According to r2SCAN, the Nb8Au(1 0 0) surface in I4/mmm (14.5 Å thick film) has a density of electronic states g(E) within roughly 0.2 eV on either side of the Fermi level of 1.061 states/eV per atom.
At the MACE-MPA-0 (machine-learned potential) level, the Zr8Sn(1 1 0) surface in I4/mmm (20.4 Å thick film) shows a surface energy γ of 1.5 J/m².
According to PBEsol, the LaYPd2In4(0 1 0) surface in Amm2 (4.6 Å thick film) (remark: doubtful) has a density of electronic states g(E) within roughly 0.2 eV on either side of the Fermi level of 0.562 states/eV per atom.
At the r2SCAN level, titanium-site manganese (site 4 of 4) in Ti4Ru2NiAl9 in P4mm (1 of 8 replaced) shows a length of lattice vector a of 3.936 Å, a unit-cell parameter c of 15.14 Å, an average nearest-neighbor distance at the 12-coordinate dopant site of 2.718 Å and a ΔV_atom/V_atom of -0.608 %.
At the LDA level, the neutral gallium self-interstitial in In2GaAl5N8 in Cm (calculated in a cell of 32 atoms) (remark: doubtful) shows a net spin magnetic moment per cell of 0.000 μB and a largest single-site spin moment (m_max) of 0.000 μB.
At the LDA level, the ZrNi2Cu(1 0 0) surface in I4/mmm (7.6 Å thick film) shows an E_vac − E_F of 4.3 eV.
At the PET-MAD-S 1.6 (machine-learned potential) level, palladium-site gold in BaPd2Al3 in Cmcm (1 of 8 replaced) shows a substitution energy of 0.4 eV.
At the HSE06 level, cobalt-site gallium (site 2 of 2) in C14 Laves phase TaCo2 (4.17% Ga-doped) shows a density of electronic states g(E) within roughly 0.4 eV on either side of the Fermi level of 0.418 states/eV per atom, a spin polarisation in the vicinity of the Fermi level of 22.67 %, a net spin magnetic moment per cell of 51.6 μB and a largest single-site spin moment (m_max) of 2.226 μB.
At the HSE06 level, CsFeGaF6 in P312 shows a total magnetic moment per atom of 0.4 μ_B/atom.
According to r2SCAN, cadmium-site lead in stannite Cu2CdSnTe4 (1 of 4 replaced) has a length of lattice vector a of 6.305 Å, a unit-cell parameter c of 12.42 Å, an average nearest-neighbor distance at the 4-coordinate dopant site of 3.083 Å and a ΔV_atom/V_atom of 1.992 %.
At the HSE06 level, Zr2Co2Au in P4/mbm shows a calculated energy band gap of 0.0 eV.
At the r2SCAN+D3(BJ) level, a sheet of HfZrTiTe6 in Cm (1 layer) shows a cleavage energy of 0.4 J/m².